{"compound": "NiY2As2", "space_group": "P6_3/mmc", "method": "r2SCAN", "mean Bader charge on yttrium atoms [e]": 1.78, "mean Bader charge on nickel atoms [e]": -0.47, "mean Bader charge on arsenic atoms [e]": -1.55}